First-principles data

Formula, Symmetry, Functional, Inverse range of the screening [Å⁻¹]
lithium selenogallate, Pna2_1, a fit to the RPA's screening (on r2SCAN's bands), 1.16